Simulation summary

Sc3Hg4Cd (space group R-3m) was studied in DFT (r2SCAN), where its plasma energy ħω_p equals 3.34 eV, its √⟨v_F²⟩ equals 4.19 ×10⁵ m/s, its bulk resistivity × electron mean free path equals 19.7 ×10⁻¹⁶ Ω m², its lowest plasma frequency ω_p equals 3.05 eV, its largest principal plasma frequency equals 3.85 eV and its resistivity–mean free path product along the best axis equals 15.1 ×10⁻¹⁶ Ω m².
monoclinic NiTi2S4 (space group Cm) was studied in DFT (r2SCAN), where its plasma energy ħω_p equals 0.63 eV, its √⟨v_F²⟩ equals 1.97 ×10⁵ m/s, its bulk resistivity × electron mean free path equals 277 ×10⁻¹⁶ Ω m², its lowest plasma frequency ω_p equals 0.45 eV, its largest principal plasma frequency equals 0.76 eV and its resistivity–mean free path product along the best axis equals 206 ×10⁻¹⁶ Ω m².
Within DFT (r2SCAN), orthorhombic Ce3YN4 (space group Cmmm) is found to have a plasma energy ħω_p of 2.89 eV, a √⟨v_F²⟩ of 2.39 ×10⁵ m/s, a bulk resistivity × electron mean free path of 20.4 ×10⁻¹⁶ Ω m², a lowest plasma frequency ω_p of 2.84 eV, a largest principal plasma frequency of 2.95 eV and a resistivity–mean free path product along the best axis of 19.3 ×10⁻¹⁶ Ω m².
RuRhZnSb (space group F-43m) was studied in DFT (r2SCAN), where its plasma energy ħω_p equals 4.37 eV, its √⟨v_F²⟩ equals 4.97 ×10⁵ m/s and its bulk resistivity × electron mean free path equals 16.8 ×10⁻¹⁶ Ω m².
Within DFT (r2SCAN), K3BiOs2O9 (space group P-3m1) is found to have a plasma energy ħω_p of 2.18 eV, a √⟨v_F²⟩ of 2.65 ×10⁵ m/s, a bulk resistivity × electron mean free path of 30.3 ×10⁻¹⁶ Ω m², a lowest plasma frequency ω_p of 0.56 eV, a largest principal plasma frequency of 2.64 eV and a resistivity–mean free path product along the best axis of 20.7 ×10⁻¹⁶ Ω m².
trigonal Sc2ZrRu3 (space group P-3m1) was studied in DFT (r2SCAN), where its plasma energy ħω_p equals 6.26 eV, its √⟨v_F²⟩ equals 6.90 ×10⁵ m/s, its bulk resistivity × electron mean free path equals 9.14 ×10⁻¹⁶ Ω m², its lowest plasma frequency ω_p equals 6.05 eV, its largest principal plasma frequency equals 6.64 eV and its resistivity–mean free path product along the best axis equals 8.28 ×10⁻¹⁶ Ω m².
Within DFT (r2SCAN), hexagonal ScAuGa (space group P-62m) is found to have a plasma energy ħω_p of 3.20 eV, a √⟨v_F²⟩ of 5.72 ×10⁵ m/s, a bulk resistivity × electron mean free path of 28.6 ×10⁻¹⁶ Ω m², a lowest plasma frequency ω_p of 0.76 eV, a largest principal plasma frequency of 5.44 eV and a resistivity–mean free path product along the best axis of 10.1 ×10⁻¹⁶ Ω m².
Within DFT (r2SCAN), tetragonal MgHf2Ir3 (space group P4/mmm) is found to have a plasma energy ħω_p of 4.96 eV, a √⟨v_F²⟩ of 6.52 ×10⁵ m/s, a bulk resistivity × electron mean free path of 14.0 ×10⁻¹⁶ Ω m², a lowest plasma frequency ω_p of 3.38 eV, a largest principal plasma frequency of 7.13 eV and a resistivity–mean free path product along the best axis of 6.74 ×10⁻¹⁶ Ω m².
orthorhombic YMg5In6 (space group Immm) was studied in DFT (r2SCAN), where its plasma energy ħω_p equals 6.00 eV, its √⟨v_F²⟩ equals 9.15 ×10⁵ m/s, its bulk resistivity × electron mean free path equals 13.1 ×10⁻¹⁶ Ω m², its lowest plasma frequency ω_p equals 5.70 eV, its largest principal plasma frequency equals 6.22 eV and its resistivity–mean free path product along the best axis equals 12.5 ×10⁻¹⁶ Ω m².
Within r²SCAN+rVV10, La4PNTe2 (space group P2/m) is found to have a plasma energy ħω_p of 2.46 eV, a √⟨v_F²⟩ of 3.80 ×10⁵ m/s, a bulk resistivity × electron mean free path of 33.4 ×10⁻¹⁶ Ω m², a lowest plasma frequency ω_p of 1.57 eV, a largest principal plasma frequency of 3.03 eV and a resistivity–mean free path product along the best axis of 22.7 ×10⁻¹⁶ Ω m².
Within DFT (r2SCAN), Hf5Ru4Ag (space group P4/mmm) is found to have a plasma energy ħω_p of 3.68 eV, a √⟨v_F²⟩ of 5.33 ×10⁵ m/s, a bulk resistivity × electron mean free path of 20.6 ×10⁻¹⁶ Ω m², a lowest plasma frequency ω_p of 2.51 eV, a largest principal plasma frequency of 4.14 eV and a resistivity–mean free path product along the best axis of 16.4 ×10⁻¹⁶ Ω m².
Within DFT (r2SCAN), hexagonal YNi2Rh3 (space group P6/mmm) is found to have a plasma energy ħω_p of 5.01 eV, a √⟨v_F²⟩ of 4.01 ×10⁵ m/s, a bulk resistivity × electron mean free path of 8.57 ×10⁻¹⁶ Ω m², a lowest plasma frequency ω_p of 4.65 eV, a largest principal plasma frequency of 5.18 eV and a resistivity–mean free path product along the best axis of 8.43 ×10⁻¹⁶ Ω m².